Computed values

Crystal	Space group	System	Functional	Remark	Surface energy γ [J/m^2]
FePd15Sn4	P4/mmm	(111) facet	r²SCAN	-	1.53
Ni5P2Th	Immm	(101) facet, no spin	PBEsol	-	1.83
AuPb4Rb3	Pmmn	(110) facet, another cut	r²SCAN	may be polar	0.23
Co2Fe15Nd2	R-3m	(01-12) facet	r²SCAN	-	1.99
Fe3GaSn2	P6/mmm	(0001) facet	r²SCAN	-	1.19
SrLaMgRuO6	Pc	(10-1) surface	r²SCAN	-	1.51
CoGaZn	P4/nmm	(001) facet	r²SCAN	-	0.81
chalcopyrite As2SnZn	-	(103) facet	r²SCAN+rVV10	-	0.89
Ta3Al2Si4	C2	(130) surface	r²SCAN	-	2.27
Br3Ca3P	Pm-3m	(110) facet	r²SCAN+rVV10	-	0.62
KSe3Tl	Cmc21	(111) facet	r²SCAN	-	0.20
Cu2PbSSe2	Cmc21	(310) facet	r²SCAN	-	0.22
AuBiNa2	Cmcm	(310) facet	r²SCAN	-	0.36
AlFe5Mn2	P4/mmm	(112) facet	r²SCAN	-	2.21
LaMg2Bi2	P-3m1	(11-21) surface	r²SCAN	-	0.46
Ti3Zn3C	Fd-3m	(331) surface	r²SCAN	-	2.23